Within r2SCAN meta-GGA, the recoil ejection of F from the surface of F-modified Al(110) (6.7 F nm⁻² added to the bare surface) (primary knock-on atom F in the topmost position, 1 F–Al bond to the slab, directed along the normal toward vacuum, 0.90 nm² cell, 0 K) is found to have a length of its F-Al bond to the surface (before the kick) of 1.64 Å, a Bader charge of the kicked F (before the kick) of -0.84 e and a mean Bader charge of the Al bonded to it (before the kick) of 2.53 e.